Calculated properties

HfCp(NMe2)3 adsorbed on GaN(0001), with OH on three in four of the top Ga atoms and H2O on the rest, coverage 0.95 × 10¹⁴ cm⁻², molecular state by r2SCAN+rVV10 (remark: the slab has an unscreened polarization field; the surface is metastable, as it has a lower form) -> closest H···N hydrogen-bonding contact, surface O-H as donor 2.28 Å, largest Hf-C bond length change upon adsorption -0.055 Å, largest Hf-N bond length change upon adsorption 0.024 Å, largest C-N bond length change upon adsorption 0.011 Å
acetylacetone (enol) adsorbed on amorphous Si3N4 with 4.3 F and 4.3 NH per nm², coverage 0.86 × 10¹⁴ cm⁻², molecular state by r2SCAN+rVV10 (remark: one small patch, and a learned potential made the glass; the surface is metastable, as it has a lower form) -> closest H···O hydrogen-bonding contact, surface N-H as donor 2.15 Å
MeOH adsorbed on AlN(10-10), with one NH2 on each top Al and one H on each top N, coverage 1.08 × 10¹⁴ cm⁻², molecular state by r2SCAN+rVV10 -> d_min(H···N) for O-H···N hydrogen bonds donated by the adsorbate 1.68 Å, largest O-H bond length change upon adsorption 0.056 Å, largest C-H bond length change upon adsorption 0.009 Å, largest C-O bond length change upon adsorption -0.007 Å
SiH2(NEt2)2 adsorbed on Ge(100)-(2×1), with one OH and one H on each dimer, and every OH on the same side of the row, coverage 0.39 × 10¹⁴ cm⁻², molecular state by r2SCAN+rVV10 (remark: at best metastable, as a reacted form is lower in r2SCAN+rVV10) -> closest H···N hydrogen-bonding contact, surface O-H as donor 1.80 Å, largest Si-N bond length change upon adsorption 0.031 Å, largest C-N bond length change upon adsorption 0.012 Å, largest Si-H bond length change upon adsorption -0.010 Å